transition-state theory with Eckart tunneling on ωB97M-V//ωB97X-D3(BJ) run on the gas-phase protolysis Ga(C2H5)F2 + HF → GaF3 + C2H6 (remark: this method missed its lab check on rates) finished: log10 of the high-pressure-limit rate constant (cm³ molecule⁻¹ s⁻¹) at 100 °C = -20.0, log10 of the high-pressure-limit rate constant (cm³ molecule⁻¹ s⁻¹) at 200 °C = -18.6, log10 of the high-pressure-limit rate constant (cm³ molecule⁻¹ s⁻¹) at 300 °C = -17.6, log10 of the high-pressure-limit rate constant (cm³ molecule⁻¹ s⁻¹) at 400 °C = -16.9
DFT (r2SCAN) run on O interstitial near the SiO2/4H-SiC(11-20) interface, 0.0 Å into amorphous SiO2 from interface 1, bonded to 3 Si at charge +2 and to 2 Si at charge -2, EF at the VBM of 4H-SiC, relative to O2 molecules (remark: one site in one model; not checked against measurements) finished: E^f (q = 0) = -0.93 eV
r2SCAN+rVV10//rev-vdW-DF2 run on Hf/N-terminated HfN(100) with adsorbed CH3Cl (remark: the same calculation in rev-vdW-DF2 missed its lab check) finished: energy of adsorption (negative = exothermic) = -0.69 eV, energy of formation from CH4(g), HCl(g) and H2(g) = 0.25 eV
HSE06 ΔSCF on r2SCAN geometries run on a-In-Zn-O (cation ratio In:Zn = 1:1), metal with a share of the trapped electrons at interstitial H (charge -1; with two electrons trapped on metals) (remark: not checked against measurements; a learned potential made the glass; most sites may ionize in a larger cell; most sites include a lasting rearrangement of the glass; most sites are probably less stable than at charge +1) finished: intersite spread in the chemical shift of the Zn 2p photoelectron binding energy (1σ, restricted to the 13 sites where that atom is Zn) = 0.25 eV
LC-ωPBE-D3(BJ)/SMD//B3LYP-D4 run on HF-driven scission of the Ge–O bond of Ge(GeH3)2(OH)–OGeH3, a cluster model of native germanium oxide, in aqueous solution, associative pathway, 3 additional explicit waters, etchant concentration 1 mol/L (remark: this method missed its lab check) finished: free energy of the pre-reaction complex with respect to the isolated reactants at 25 °C = 12.0 kJ mol⁻¹, G(TS1) − G(separated reactants) for Ge–F bond formation with H transfer at 25 °C = 51.9 kJ mol⁻¹, G_rel of the intermediate (adduct, 25 °C, separated reactants as reference) = 20.7 kJ mol⁻¹, Gibbs energy at 25 °C of the second transition state, where the germanium–oxygen bond breaks, referenced to infinitely separated reactants = 19.9 kJ mol⁻¹, G(product complex) − G(separated reactants) at 25 °C = 8.2 kJ mol⁻¹
PBEsol ΔSCF on r2SCAN+rVV10 geometries run on bare β-Ga2O3(010), surface Ga atom (bonded to 3 O, and to O of the adsorbate; 0.2 Å below the adsorbate-free surface's top heavy atom) beside reacted MoO2Cl2 (split into ClMoO2 (on Ga and O) and Cl (on Ga)), coverage 0.73 per nm² (remark: its lab check passed, but had no case like this; the surface is metastable, as it has a lower form; other products may be lower) finished: XPS chemical shift of Ga 2p3/2 from the substrate component = -0.09 eV
RPBE//rev-vdW-DF2 run on dissociation of adsorbed SiH2I2 into adsorbed SiH2I and I on Co/Si-terminated CoSi(100) with 8.5 preadsorbed Cl atoms per nm², A = 1.17 nm² (remark: the surface itself rearranges; it may split as it lands; the saddle has no imaginary mode on a rigid slab; the layer rearranges into a higher form than its reference, and a lower one may exist; the barrier may be too low, as DFT didn't follow the whole path; the reactant is unbound in this method, so this means little) finished: energy barrier for the surface reaction from the adsorbed initial state = 3.81 eV
PBEsol on r2SCAN geometries run on cubic Ru1 Ti1 (space group Pm-3m), La-on-Ru substitution, rich limits from the elemental reference phases or the onset of spontaneous vacancy formation, neglecting secondary compound phases (remark: not checked against measurements; may not be converged with the cell's size) finished: solution energy of La under Ru-rich conditions, relative to bulk La = 5.33 eV, solution energy of La under Ti-rich conditions, relative to bulk La = 3.82 eV
LAK on r2SCAN geometries run on ZnSe (F-43m) with Ga on 6.25% of the Zn sites (1.4×10²¹ cm⁻³), periodic array of neutral dopants, at the undoped r2SCAN lattice, no spin-orbit coupling (remark: not checked against measurements; its carriers are neither clearly free nor bound) finished: M_tot per dopant = 0.96 μB, local spin moment m_Ga = 0.29 μB, magnetization on the sites adjacent to Ga = 0.34 μB
r2SCAN+rVV10//rev-vdW-DF2 run on the reaction Al(CH3CH(CH2)CH3)3Cl* → Al(CH3CH(CH2)CH3)2Cl* + CH3CH(CH2)CH3* on Al-terminated NiAl(100) (remark: the same calculation in rev-vdW-DF2 missed its lab check) finished: energy barrier for the surface reaction from the adsorbed initial state = 0.48 eV
HISS run on rutile TiO2 (space group P42/mnm), Mg on Ti's site, net spin 1 μB at charge -1 and 0 μB at charge -2 (remark: one charge is never the lowest (negative U); depends on the cell's size) finished: mass-weighted structural difference ΔQ = (Σ mi ΔR_i²)^½ between charge states -1 and -2 = 3.13 amu^½ Å, largest atom displacement on changing charge state, -1/-2 = 0.28 angstrom
rev-vdW-DF2 run on bare Ag(111), ordered monolayer of the sulfonic acid C6H6O3S (R-SO3H → RSO3* + ½ H2, R = phenyl), 3.97 molecules per nm², 2 per cell (remark: not checked against measurements) finished: average reaction energy per adsorbate (uncoated surface and gas as reference, negative = favourable) = -1.11 eV, grafting energy per unit area from the vapour onto the ungrafted surface (negative = favourable) = -4.4 eV/nm², work function of the unfunctionalized surface = 4.80 eV
LAK on r2SCAN geometries run on amorphous In-Ga-Zn-O (In:Ga:Zn = 2:1:3), O atom (bonded to 1 In and 3 Zn; to 1 In and 2 Zn without the defect; 2.99 Å from the defect) at an O vacancy holding two H (charge +2; as one H on metal and a hydroxyl; the missing O was bonded to 1 Ga and 3 Zn; nearest metals Zn at 1.9 Å, Zn at 2.0 Å, Zn at 2.3 Å, Ga at 3.1 Å and Zn at 3.4 Å) (remark: such values missed their lab check; a learned potential made the glass) finished: C_Q(¹⁷O) = 3.50 MHz
DD-r2SCAN run on ordered Hf0.5Zr0.5O2 (space group Pc), N-on-O substitution, 1Hf+2Zr-coordinated O site (mean 2.11 Å), net spin polarization 0 μB in the +3 charge state and 1 μB in the +2 charge state, +2 state taken in its metastable configuration (remark: it has rearranged away from the named sites; a lower electronic state was found; the carrier changes its orbital on the way; one vibration describes it poorly; from an extrapolated curve; such barriers missed their lab check, and real ones can be far lower) finished: classical activation energy for electron capture at charge +3, from the CC diagram = 0.00 eV
r2SCAN+rVV10 run on a 2-atom Ti cluster on 4H-SiC(0001), with one H on each top Si atom, lowest form found, including any reaction with the surface (remark: this method missed its lab check; it reacts with the surface, and a lower structure may well be missing) finished: Eb = [n E_adatom/slab − E_cluster/slab − (n − 1) E_slab]/n = 0.98 eV
r2SCAN on r2SCAN+rVV10 geometries run on Si36O75H6 model of amorphous SiO2 with a 1:6 OH-to-Si ratio, reaction Si-OH + CH3OH → Si-OCH3 + H2O of one molecule with one Si-OH bond, min. found across such bonds (remark: the same calculation in r2SCAN+rVV10 missed its lab check on reaction energies; the glass is a bond-switching model) finished: reaction energy E_rxn (w.r.t. the isolated molecule and bare glass, by-product outgassed, negative if downhill) = 0.00 eV
LAK ΔSCF on r2SCAN geometries run on amorphous Ga-Zn oxide (Ga:Zn = 5:1), Ga atom (with a share of the trapped electrons; neighbours O at 1.88, 1.95, 2.03 and 2.09 Å; nearest metal Ga at 2.41 Å; 2.56 Å from the defect) at interstitial H (charge -1; as a hydroxyl; nearest metals Ga at 2.4 Å, Ga at 2.6 Å, Ga at 2.7 Å, Zn at 3.0 Å and Ga at 3.2 Å) (remark: not checked against measurements; a learned potential made the glass; metals trap two of the electrons; without the cell's charged background, about 0.2 eV higher per unit of positive charge) finished: Ga 2p core-level shift (CLS) from the mean Ga binding energy in the pristine film = -0.60 eV
r2SCAN with HSE06 band edges run on zircon (ZrSiO4), Au interstitial defect (remark: a lower state may be missing; spin-orbit coupling matters here, and is left out; less sure for a partly filled d or f shell; the carriers may be the host's own; an unsure finite-size correction; the host's gap may be too narrow) finished: (2+/3+) triple donor level above the valence band = 1.17 eV, (2+/3+) triple donor level below the conduction band = 5.28 eV
DD-r2SCAN run on tetragonal SrTiO3 (space group I4/mcm), Cd-on-Ti substitution, spin-polarized, total moment 1 μB at charge state -1 and 0 μB at charge state -2 (remark: one charge is never the lowest (negative U); depends on the cell's size; may include a distortion of the host itself; from an extrapolated curve; such barriers missed their lab check, and real ones can be far lower) finished: Marcus electron-capture barrier, q = -1 = 0.51 eV, height of the crossing point above the initial-state minimum in the configuration coordinate diagram, hole capture at q = -2 = 0.08 eV, Marcus activation energy for hole capture by the defect in charge state -2 = 0.10 eV
r2SCAN on r2SCAN+rVV10 geometries run on bare, unpassivated (110) InAs, O atom (in CH3O; bonded to C, and to In of the surface) of the adsorbed product of the step MeOH → OMe* + H* (MeOH dissociates at a bond to H), surface coverage 0.64 nm⁻² (remark: the product may have lower forms) finished: net Bader charge of the oxygen atom in the ground state = -1.18 e, Bader charge on core-ionised O, counting the hole's positive charge = -0.71 e, Bader electrons gained by the adsorbate upon core-hole creation (overestimates the charge transfer) = 0.31
DD-RSH-CAM run on rhombohedral LaAlO3, Zn interstitial defect (remark: a lower state may be missing; a further charge may be stable; this method missed its lab check) finished: q_max (stable charge states) = 2 e, lowest value of q among the stable charge states = -1 e
hybrid DFT (HSE06) run on free-standing puckered SnS ML with Se at one S site (remark: such sites, shapes and spins missed their lab check) finished: total spin magnetisation (q = +2) = 0.0 μB, nearest-neighbor distance of the Se atom (to Sn) in the +2 charge state = 2.62 angstrom, net atomic charge of Se from Bader analysis, charge state +2 = -0.80 e, total spin magnetisation (q = +1) = 1 μB, nearest-neighbor distance of the Se atom (to Sn) in the +1 charge state = 2.71 angstrom, net atomic charge of Se from Bader analysis, charge state +1 = -0.84 e
finite-field PBEsol run on otherwise H-covered Ge(110), those unreacted Ge-H bonds that were held in place (8 per cell) around the step Si2H6(g) → Si2H5* + H* (at two bonded surface atoms (bare Ge and bare Ge)), 1.4 nm² cell (remark: not checked against measurements; each bond is taken as a local mode) finished: sum of the infrared intensities of their stretching vibrations before the step, for light polarized along the surface normal = 116 km/mol
DFT (r2SCAN) run on hexagonal Mo1 P1 (space group P-6m2), (10-10) surface plane, WC-type structure, 16.8 Å slab, relaxed in the 1×1 cell, cut between atomic planes 1.87 Å apart, with P outermost on one side and Mo on the other, on the side cut with Mo outermost, for the outermost P atom (remark: r2SCAN probably overstates the clean faces' magnetism) finished: atomic displacement along the outward surface normal from the bulk-truncated position = 0.87 angstrom, magnitude of the lateral shift from the unrelaxed bulk position = 1.59 angstrom, Bader effective charge Q = -0.71 e, minimum P-Mo distance = 2.447 angstrom, local magnetic moment = 0.01 μB